Simulation summary

Within HISS, SnHgSe2 (R3m) is found to have a calculated band gap of 0.81 eV.
Within TM, a (100)-oriented surface of BaRu2BP (I4mm) (8.0 Å film) (remark: doubtful: it includes the strain energy of another functional's geometry) is found to have a surface energy γ of 1.91 J/m2.
SrNiSi (P4/nmm) was studied in HSE12s, where its electronic DOS in a window of about ±0.4 eV centered on the Fermi energy equals 0.527 states/eV per atom.
Within vdW-DF, a neutral B vacancy in Ca2IrB (R3m) (28-atom cell) is found to have an electronic DOS in a window of about ±0.4 eV centered on the Fermi energy of 0.564 states/eV per atom.
Within PET-OMat-S (machine-learned potential), neutral antisite Ir on the Al sublattice (IrAl) in LiNbIrAl (F-43m) (32-atom cell, from the pure elements) is found to have an E_form of 2.76 eV.
The (110) surface of BNbO4 (F-43m) (5.4 Å film) was studied in DFT-LDA, where its valence band maximum below the vacuum level equals 5.49 eV.
Within DFT (PBEsol), a Sb substitutional on Te (SbTe) in Cu2HgGeS3Te (Cm) (1 in 4) (remark: doubtful) is found to have a cell spin magnetic moment of 0.198 Bohr magnetons and a maximum site-projected spin moment of 0.029 Bohr magnetons.
Hf4PdPtNi2Si4 (Pm) was studied in HSE06 hybrid DFT, where its bulk modulus K equals 164 GPa.
MgLaAgIn (F-43m) was studied in r2SCAN meta-GGA, where its cell volume per atom equals 25.0 Å³/atom.
Ir2W2PO9 (Cm) (far pair) was studied in r2SCAN meta-GGA, where its cell length a equals 13.54 angstrom, its b-axis lattice constant equals 7.504 angstrom, its cell parameter along the c axis equals 8.712 angstrom and its minimum distance between the two phosphorus atoms equals 4.634 angstrom.
Within DFT (PBEsol), Ag substituting for Ni in Rh3Ni (Pm-3m) (1 in 8) (remark: doubtful) is found to have a cell spin magnetic moment of 14.49 Bohr magnetons.
Within PET-OMAD-S (machine-learned potential), a neutral Al-on-Ca antisite (12-fold site) in Ca3Ga4Al2 (C2/m) (27-atom cell, from the pure elements) is found to have an E_form of 2.36 eV.
Within PET-OMat-S (machine-learned potential), Hf3Ni2Si2Ge2 (Cm) is found to have a polycrystalline transverse sound velocity of 2.312 km s⁻¹ and a θD^el of 308.5 K.
Within WC, the (100) surface of ScHfCu (P4/nmm) (4.7 Å film) is found to have an electronic DOS in a window of about ±0.2 eV centered on the Fermi energy of 1.506 states/eV per atom.
Within r²SCAN+rVV10, a Mn substitutional on Co (MnCo) in MoCoGa (F-43m) (1 in 8) (remark: doubtful: the moment doesn't fit the electron count, so bands are partly filled on this k-mesh) is found to have a cell spin magnetic moment of 0.887 Bohr magnetons and a maximum site-projected spin moment of 1.119 Bohr magnetons.
Within DFT (PBEsol), the (11-20) surface of ZnSn2Bi (R3m) (4.4 Å film) is found to have a calculated band gap of 0.00 eV.
Neutral antisite W on the Pd sublattice (WPd) (site 3 of 5) in WMnPd14 (P4/mmm) (32-atom cell) was studied in HSE06 hybrid DFT, where its electronic DOS in a window of about ±0.4 eV centered on the Fermi energy equals 0.505 states/eV per atom, its spin polarization P close to the Fermi level equals -4.59 %, its cell spin magnetic moment equals 8.486 Bohr magnetons and its maximum site-projected spin moment equals 4.467 Bohr magnetons.
A (111) film of YbTl3 (about 8 Å thick, with Pb for the outermost Tl) was studied in MVS (remark: doubtful), where its electronic DOS in a window of about ±0.2 eV centered on the Fermi energy equals 0.170 states/eV per atom.
A (100)-oriented surface of ordered Ba0.8Ca0.2F2 (I4/m) (9.5 Å film) was studied in r2SCAN meta-GGA, where its valence band maximum below the vacuum level equals 5.27 eV.
Within WC, a (001)-oriented surface of ZnSn4 (Ccce) (9.8 Å film) (remark: doubtful: it includes the strain energy of another functional's geometry) is found to have a surface energy γ of 0.62 J/m2.
Within r2SCAN meta-GGA, neutral antisite Mg on the Zn sublattice (MgZn) in MgZn2Te3 (I-4m2) (30-atom cell) is found to have an average outward movement of the atoms coordinating the defect site of 0.111 angstrom and a maximum host-atom displacement of 0.126 angstrom.
Within HSE06 hybrid DFT, a (100)-oriented surface of In5N2PAs2 (Imm2) (3.9 Å film) (remark: doubtful: it includes the strain energy of another functional's geometry) is found to have a surface energy γ of 0.45 J/m2.
A (110)-oriented slab of NbPdZn2 (about 8 Å thick (on the ordered crystal's own axes)) was studied in DFT (PBEsol), where its electronic DOS in a window of about ±0.2 eV centered on the Fermi energy equals 0.688 states/eV per atom.
Within r²SCAN+rVV10, an Ir substitutional on Ru (IrRu) in Ca6RuO8 (Fm-3m) (1 in 4) is found to have an electronic DOS in a window of about ±0.4 eV centered on the Fermi energy of 0.217 states/eV per atom, a spin polarization P close to the Fermi level of -72.78 %, a cell spin magnetic moment of 6.996 Bohr magnetons and a maximum site-projected spin moment of 1.484 Bohr magnetons.
Au3In4Sb2 (P3m1) was studied in DFT (PBEsol), where its electronic DOS in a window of about ±0.4 eV centered on the Fermi energy equals 0.350 states/eV per atom.
Within r2SCAN meta-GGA, Ti3Rh2Pt2 (C2/m) is found to have an electronic DOS in a window of about ±0.4 eV centered on the Fermi energy of 0.748 states/eV per atom.
Within r2SCAN meta-GGA, the (010) surface of Pt2AuZn6 (C2/m) (7.6 Å film) is found to have a mean nearest-neighbour distance of 2.594 angstrom, a film thickness (nucleus to nucleus) of 5.905 angstrom and a shortest interatomic distance of 2.558 angstrom.
Within r²SCAN+D4, a (010)-oriented surface of InGa3AlP5 (Cm) (7.8 Å film) is found to have a valence band maximum below the vacuum level of 5.66 eV.
Neutral antisite Sn on the Si sublattice (SnSi) (site 1 of 3) in ordered Sn0.4Si0.6 (I-4m2) (30-atom cell, Si-rich) was studied in AM05 (remark: doubtful: it includes the strain energy of another functional's geometry), where its E_form equals -0.31 eV.
A sheet of MnTe2S6 (C2/m) (2 layers) was studied in rVV10, where its maximum site-projected spin moment equals 2.742 Bohr magnetons.
An ultrathin sheet of ZrWMoS6 was studied in HISS, where its valence band maximum below the vacuum level equals 6.88 eV.
Within DFT (PBEsol), the (11-20) surface of BaMnWO6 (P312) (5.1 Å film) is found to have a net magnetic moment μ of 0.33 Bohr magnetons per atom.